| compound | case | theory | remark | ¹⁷O quadrupolar coupling constant C_Q [MHz] |
|---|---|---|---|---|
| amorphous InGaZnO4 of low density (5.24 g/cm³) | O atom (bonded to 3 In and 1 Ga; to 3 In without the defect; 2.60 Å from the defect) at interstitial H (charge -1; as H on metal; nearest metals In at 1.8 Å, In at 1.9 Å, Zn at 2.6 Å, Ga at 2.8 Å and In at 3.4 Å) | LAK on r2SCAN geometries | such values missed their lab check; a learned potential made the glass; usually not the lowest form at this charge; includes a lasting rearrangement of the glass | 2.81 |